Computed values

sphalerite (ZnS), Ta on the Zn site by DD-RSH-CAM -> nearest-neighbour Ta–S distance, charge state 0 2.36 Å, Δr(Ta) from the lattice site, q = 0 0.38 Å
cubic ordered ZnSe0.25S0.75 (P-43m, #215), Ta on the Zn site, an ordered alloy by r²SCAN -> nearest-neighbour Ta–S distance, charge state +1 2.43 Å, Δr(Ta) from the lattice site, q = +1 0.02 Å, nearest-neighbour Ta–S distance, charge state 0 2.36 Å, Δr(Ta) from the lattice site, q = 0 0.38 Å, nearest-neighbour Ta–S distance, charge state -1 2.46 Å, Δr(Ta) from the lattice site, q = -1 0.36 Å
triclinic ordered GeSe0.25S0.75 (P-1, #2), Ta on the Ge site, an ordered alloy, on the 2i site with 3 S neighbours at a mean 2.44 Å by DD-RSH-CAM -> nearest-neighbour Ta–S distance, charge state +3 2.26 Å, Δr(Ta) from the lattice site, q = +3 0.78 Å, nearest-neighbour Ta–S distance, charge state +2 2.35 Å, Δr(Ta) from the lattice site, q = +2 0.61 Å, nearest-neighbour Ta–S distance, charge state +1 2.39 Å, Δr(Ta) from the lattice site, q = +1 0.75 Å